[r2SCAN] LiCd2IO6 in R-3: ⟨V_Bader⟩(Li) = 3.1 Å^3, ⟨V_Bader⟩(Cd) = 14.4 Å^3, ⟨V_Bader⟩(I) = 8.2 Å^3, ⟨V_Bader⟩(O) = 12.7 Å^3
[r2SCAN] V4C3 in Cmmm: position of the reflectivity dip = 400 nm, dip reflectance = 43 %
[r²SCAN+rVV10] Zr2SeS3 in Pmn2_1: ⟨V_Bader⟩(Zr) = 12.5 Å^3, ⟨V_Bader⟩(Se) = 31.7 Å^3, ⟨V_Bader⟩(S) = 28.9 Å^3
[r2SCAN] LaNi2GaP in P4/nmm: colour parameter L* = 72, a* = -1, CIE b* = 2, C* (CIELAB color) = 2
[r2SCAN] Mg3Sn2 in R-3c: DOS at EF = 0.16 per eV per atom
[r2SCAN] Zn4GaAl5 in C2/m: spectral width of the indefinite-permittivity range = 0.00 eV, average interband contribution to Im(ε) in the 800–2500 nm range = 48
[r²SCAN+rVV10] K4NaCl5 in R-3m: electron DOS mass mde = 0.44 m0, conduction-band effective DOS at room temperature = 7.3e+18 cm⁻³, gap to the next-higher conduction band = 0.45 eV, effective mass of holes = 10 m0, hole DOS effective mass = 8.5 m0, effective valence band density of states (300 K) = 6.2e+20 cm⁻³
[r2SCAN] BaN2F in Pmmn: partial DOS of Ba 5d states at EF per eV and Ba atom = 0.020, partial DOS of N 2p states at EF per eV and N atom = 0.082, partial DOS of F 2p states at EF per eV and F atom = 0.001
[HSE06] Y2BiAs in R-3m: calculated E_gap = 0.00 eV
[r²SCAN+rVV10] ditellurium bromide in Pnma: K0 = 22 GPa
[HSE06] CsK2MnBr5 in I4/mcm: maximum magnitude of the atomic-sphere moment μ(Mn) = 4.40 Bohr magnetons
[r²SCAN+rVV10] C9H10N4O4 in P-1: modulus of rigidity (G) = 6.6 GPa, E-modulus = 17.1 GPa, Poisson's ratio ν = 0.30, crystal density = 1.59 g/cc, modulus of hydrostatic compression = 12.8 GPa, A^U = 3.7
[r2SCAN] Ca6Zn2N in Fm-3m: K0 = 32 GPa
[r²SCAN+rVV10] SiCCl3F3 in C2/m: hole effective mass at 2° from the normal to the bc plane = 3.2 m0, effective hole mass along a direction tilted 2° from the c axis = 4.6 m0, hole effective mass along [010] = 9.2 m0
[r2SCAN] BaPt4Ga6 in P-6m2: imaginary part of the interband dielectric function at 3 eV = 9.1, imaginary part of the interband dielectric function at 5 eV = 8.1
[r²SCAN+rVV10] Cu2CdTe3O8Cl2 in P2/c: in-plane electron effective mass = 11 m0, electron DOS mass mde = 12 m0, conduction-band effective DOS at room temperature = 1e+21 cm⁻³, energy of the next same-spin conduction band above the lowest conduction band = 0.00 eV, effective mass of holes = 5.8 m0, intralayer hole effective mass = 6.3 m0
[r2SCAN] Na2MgSi5O12 in P2/c: hole effective mass at 23° from the normal to the bc plane = 5.8 m0, hole effective mass mh* at 3° to the [10−1] axis = 19 m0
[HSE06] Sc3IrO6 in R-3: calculated min. direct gap = 3.87 eV, calculated fundamental gap including spin–orbit effects = 3.69 eV, calculated direct gap Eg,dir with spin-orbit coupling included = 3.71 eV
[r2SCAN] Sc3Ru3As2P in P-62m: elastic constant C11 = 311 GPa, elastic constant C12 = 108 GPa, elastic constant C13 = 103 GPa, elastic constant C33 = 291 GPa, elastic constant C44 = 95.7 GPa
[r²SCAN+U+rVV10] Na5CrCl8 in Cmmm: magnetization = 0.11 T
[r²SCAN+rVV10] Rb5AgO2S in P4/mmm: modulus of hydrostatic compression = 25.6 GPa
[r2SCAN] YAu6Ga in C2/m: DOS at EF = 0.28 per eV per atom
[r2SCAN] LiAgPd2F8 in Cmmm: mean atomic volume = 13.1 Å^3/atom
[r2SCAN] Ca3Pd2Pt in Cmmm: partial DOS of Ca 3d states at EF per eV and Ca atom = 0.21, partial DOS of Pd 4d states at EF per eV and Pd atom = 0.14, partial DOS of Pt 5d states at EF per eV and Pt atom = 0.14